First-principles data

Crystal; Space group; Case; observed; Method; Theoretical band gap [eV]
SnC; P63mc; -; -; HSE03; 1.6
LaLuAl2O6; P4/mmm, No. 123; at 3 GPa; -; HSE06@PBE; 4.9
WTi2ReS8; P-6m2, No. 187; -; -; PBE+D3(BJ); 0.0
Ge6TeSe5; Cm; -; -; PBEsol; 0.3
V2S2SeTe; P3m1, No. 156; -; -; HSE06; 0.0
IrCo5; C2/m; +0.5% uniaxial strain along [100]; -; LDA (VWN); 0.0
ordered Hf0.5Ti0.5O2; Pmmm, No. 47; +0.75% uniaxial strain along [010]; Hf0.5Ti0.5O2 (orthorhombic, Pbcn): optical gap = 3.42 eV (film, annealed, indirect allowed transition, XPS Hf:Ti 0.38:0.62, optical absorption); PBE0; 4.1
Fe3Co5; Pmm2, No. 25; -; -; WC; 0.0